Ge4S2SeTe in Pm; r2SCAN+rVV10; m$_e$*: 0.42 m₀
YZnSiN$_3$ in Cc, no. 9; revPBE; m$_e$*: 0.68 m₀
alpha-V$_2$O$_5$; PBE+D3(BJ); m$_e$*: 2.85 m₀
In$_2$SeS in R3m, no. 160; PBE+D3(BJ); m$_e$*: 0.11 m₀
CsRbCd$_2$Br$_6$ in Fm-3m, no. 225; WC; m$_e$*: 0.14 m₀
SnSiO$_4$ in C222$_1$, no. 20; revPBE+D3(BJ); m$_e$*: 0.61 m₀
In$_4$Se$_3$S in Cm, no. 8, isolated sheet, 1 layer; PBE+D3(BJ); m$_e$*: 0.20 m₀
BaSrScTaO$_6$ in F-43m, no. 216; PBE; m$_e$*: 0.58 m₀